Ba4N3F in Pm-3m
functional: LDA
V/N: 21.1 A^3/atom

Hg2Mg4S3Se3 in P3m1
functional: HSE06
V/N: 25.5 A^3/atom